Calculated properties

A neutral missing tungsten atom in double perovskite barium nickel tungstate was studied in r²SCAN+U, where its total magnetic moment change ΔM upon vacancy formation equals 2 μB. A neutral missing oxygen atom in cubic Ba₂NiO₆Re in Fm3̄m was studied in r2SCAN, where its total magnetic moment change ΔM upon vacancy formation equals 0.00 μB. Within HSE06, a neutral missing oxygen atom in monoclinic MgO₆Sr₂Te in C2/m is found to have a total magnetic moment change ΔM upon vacancy formation of 0.00 μB. A neutral missing nitrogen atom in orthorhombic BeGeN₂ in Pna2₁ was studied in r2SCAN, where its total magnetic moment change ΔM upon vacancy formation equals 1 μB. A neutral O vacancy in Li2Mn3Si3O10 in C2/c was studied in r²SCAN+U, where its total magnetic moment change ΔM upon vacancy formation equals 0.00 μB. A neutral missing gallium atom in defect chalcopyrite zinc gallium telluride was studied in r²SCAN+rVV10, where its total magnetic moment change ΔM upon vacancy formation equals 1 μB. Within r²SCAN+U, a neutral missing oxygen atom in tetragonal cobalt tantalate in P4₂/mnm is found to have a total magnetic moment change ΔM upon vacancy formation of 0.00 μB. Within r²SCAN+rVV10, a neutral Te vacancy in Pb3Bi2Te6 in R-3m is found to have a total magnetic moment change ΔM upon vacancy formation of 0.00 μB. Within r2SCAN, a neutral N vacancy in Zr3WN6 in Iba2 is found to have a total magnetic moment change ΔM upon vacancy formation of 1 μB. Within r²SCAN+rVV10, a neutral Te vacancy in In2TeSe4 in I4/m is found to have a total magnetic moment change ΔM upon vacancy formation of 0.00 μB. Within r²SCAN+rVV10, a neutral missing tellurium atom in monoclinic Ag₂HgS₂SiTe₂ in C2 is found to have a total magnetic moment change ΔM upon vacancy formation of 0.00 μB. Within r2SCAN, a neutral missing lanthanum atom in orthorhombic IrLa₃Sn in Pnma is found to have a total magnetic moment change ΔM upon vacancy formation of 0.00 μB. A neutral Ag vacancy in stannite Ag2CdGeSe4 in I-42m was studied in r²SCAN+rVV10, where its total magnetic moment change ΔM upon vacancy formation equals 0.00 μB. Within r2SCAN, a neutral missing iron atom in cubic Fe₄MnTi in F4̄3m is found to have a total magnetic moment change ΔM upon vacancy formation of 0.28 μB. Within r2SCAN, a neutral missing oxygen atom in orthorhombic hafnium oxide in Pca2₁ is found to have a total magnetic moment change ΔM upon vacancy formation of 0.00 μB. A neutral missing oxygen atom in trigonal O₆SiSrTe in P312 was studied in r²SCAN+rVV10, where its total magnetic moment change ΔM upon vacancy formation equals 0.00 μB. Within r²SCAN+rVV10, a neutral missing copper atom in tetragonal CuIn₂PSe₂ in I4̄m2 is found to have a total magnetic moment change ΔM upon vacancy formation of 0.00 μB. A neutral missing nitrogen atom in orthorhombic N₄OTi₅ in Immm was studied in r2SCAN, where its total magnetic moment change ΔM upon vacancy formation equals 0.00 μB. A neutral S vacancy in Ag2Ga2Se3S in C2 was studied in HSE06+D3, where its total magnetic moment change ΔM upon vacancy formation equals 0.00 μB. A neutral missing oxygen atom in orthorhombic O₇Sn₂Sr₃ in Cmcm was studied in r2SCAN, where its total magnetic moment change ΔM upon vacancy formation equals 0.00 μB. Within r2SCAN, a neutral missing oxygen atom in orthorhombic O₅Y₂Zr in Pnma is found to have a total magnetic moment change ΔM upon vacancy formation of 0.00 μB. Within r2SCAN, a neutral Mn vacancy in Pd2MnSn in Fm-3m is found to have a total magnetic moment change ΔM upon vacancy formation of -4.5 μB. Within r²SCAN+rVV10, a neutral missing indium atom in monoclinic In₂₃Se₂₈ in Cm is found to have a total magnetic moment change ΔM upon vacancy formation of 0.00 μB. A neutral missing vanadium atom in monoclinic zinc metavanadate in C2/c was studied in r²SCAN+U, where its total magnetic moment change ΔM upon vacancy formation equals 1 μB. Within r2SCAN, a neutral missing oxygen atom in trigonal BaO₆Ru₂ in P3̄1m is found to have a total magnetic moment change ΔM upon vacancy formation of 0.00 μB. A neutral missing silver atom in orthorhombic AgCdGaTe₃ in C222₁ was studied in r²SCAN+rVV10, where its total magnetic moment change ΔM upon vacancy formation equals 0.00 μB. A neutral missing indium atom in orthorhombic InNd₆Si₂ in Immm was studied in r2SCAN (remark: 4f moments left out), where its total magnetic moment change ΔM upon vacancy formation equals -1.85 μB. A neutral missing copper atom in trigonal Cu₄KS₄ in P3̄m1 was studied in r2SCAN, where its total magnetic moment change ΔM upon vacancy formation equals 0.00 μB. Within r2SCAN, a neutral O vacancy in BiVO4 in Pbcn is found to have a total magnetic moment change ΔM upon vacancy formation of 2 μB. Within r²SCAN+U, a neutral missing vanadium atom in calcite-type vanadium borate is found to have a total magnetic moment change ΔM upon vacancy formation of -5 μB. Within r²SCAN+rVV10, a neutral missing selenium atom in monoclinic HgMg₂Se₃ in Cc is found to have a total magnetic moment change ΔM upon vacancy formation of 0.00 μB. Within r2SCAN, a neutral Cu vacancy in KCu4AsS4 in P21 is found to have a total magnetic moment change ΔM upon vacancy formation of 0.00 μB.